Computed values

1. BiF₆Rb₃ in R3, no. 146, neutral O interstitial (Oᵢ), simulation box of 30 atoms: PBEsol total spin magnetic moment of the cell 2 μB, max. atomic spin moment ms 1.078 μB